Calculated properties

Rh$_{2}$CuAl$_{3}$ intermetallic (Cmmm) was studied in r2SCAN, where its ε$_{1}$ at 633 nm equals -4.1 and its imaginary part of the dielectric function at 633 nm equals 10.

CaAgAuAl2 (Imm2) was studied in r2SCAN, where its ε$_{1}$ at 633 nm equals -13 and its imaginary part of the dielectric function at 633 nm equals 14.

BiSb (bismuth antimonide) (P2/m) was studied in r2SCAN+rVV10, where its ε$_{1}$ at 633 nm equals -7.3 and its imaginary part of the dielectric function at 633 nm equals 43.

Within r2SCAN, La$_{4}$Co$_{2}$Ni intermetallic (I$\bar{4}$2d) is found to have an ε$_{1}$ at 633 nm of -9.2 and an imaginary part of the dielectric function at 633 nm of 28.

Within r2SCAN, Sc$_{3}$Ni$_{2}$Al intermetallic (P4/mmm) is found to have an ε$_{1}$ at 633 nm of 0.26 and an imaginary part of the dielectric function at 633 nm of 13.

tungsten iron boride (WFe$_{2}$B$_{4}$) (Immm) was studied in r2SCAN, where its ε$_{1}$ at 633 nm equals 5.6 and its imaginary part of the dielectric function at 633 nm equals 25.

LiYPt2Ga2 (P-3m1) was studied in r2SCAN, where its ε$_{1}$ at 633 nm equals -5.6 and its imaginary part of the dielectric function at 633 nm equals 14.

LaZn$_{2}$ intermetallic (Imma) was studied in r2SCAN, where its ε$_{1}$ at 633 nm equals -3.7 and its imaginary part of the dielectric function at 633 nm equals 23.

Within r2SCAN, MgRh$_{2}$Zn$_{8}$ intermetallic (C2/m) is found to have an ε$_{1}$ at 633 nm of -6.9 and an imaginary part of the dielectric function at 633 nm of 18.

V$_{3}$Mo$_{7}$ intermetallic (C2/m) was studied in r2SCAN, where its ε$_{1}$ at 633 nm equals -1.1 and its imaginary part of the dielectric function at 633 nm equals 28.

Within r2SCAN, BaPdPtAs2 (I4/mmm) is found to have an ε$_{1}$ at 633 nm of -0.89 and an imaginary part of the dielectric function at 633 nm of 13.

Within r2SCAN, La5Pd5Zn2 (C2/m) is found to have an ε$_{1}$ at 633 nm of -4.4 and an imaginary part of the dielectric function at 633 nm of 14.

Ba2Au6InGe (C2/m) was studied in r2SCAN, where its ε$_{1}$ at 633 nm equals -7.8 and its imaginary part of the dielectric function at 633 nm equals 14.

Ba$_{5}$Ge$_{3}$F (I4/mcm) was studied in r2SCAN, where its ε$_{1}$ at 633 nm equals 4.4 and its imaginary part of the dielectric function at 633 nm equals 16.

MgZr$_{2}$Pd$_{9}$ intermetallic (P4/mmm) was studied in r2SCAN, where its ε$_{1}$ at 633 nm equals 19 and its imaginary part of the dielectric function at 633 nm equals 40.

Within r2SCAN, Ti$_{2}$Rh$_{3}$Sn intermetallic (P$\bar{3}$m1) is found to have an ε$_{1}$ at 633 nm of 9.7 and an imaginary part of the dielectric function at 633 nm of 17.

Within r2SCAN, CsCl-type MgAu is found to have an ε$_{1}$ at 633 nm of -32 and an imaginary part of the dielectric function at 633 nm of 14.

NbWMo$_{14}$ intermetallic (P4/mmm) was studied in r2SCAN, where its ε$_{1}$ at 633 nm equals 0.10 and its imaginary part of the dielectric function at 633 nm equals 31.

ScPtAl intermetallic (Pnma) was studied in r2SCAN, where its ε$_{1}$ at 633 nm equals -0.27 and its imaginary part of the dielectric function at 633 nm equals 16.

CaNi4Ga (Cmmm) was studied in r2SCAN, where its ε$_{1}$ at 633 nm equals -6.0 and its imaginary part of the dielectric function at 633 nm equals 19.

Within r2SCAN, Y$_{4}$NSeS$_{2}$ (P2/m) is found to have an ε$_{1}$ at 633 nm of -3.4 and an imaginary part of the dielectric function at 633 nm of 7.3.

Zr$_{4}$SiC$_{2}$Sb (P$\bar{6}$m2) was studied in r2SCAN, where its ε$_{1}$ at 633 nm equals 0.16 and its imaginary part of the dielectric function at 633 nm equals 16.

Pd2PtSn (P4/mmm) was studied in r2SCAN, where its ε$_{1}$ at 633 nm equals -7.2 and its imaginary part of the dielectric function at 633 nm equals 37.

SrCuAuSn$_{2}$ intermetallic (I$\bar{4}$m2) was studied in r2SCAN, where its ε$_{1}$ at 633 nm equals 6.0 and its imaginary part of the dielectric function at 633 nm equals 14.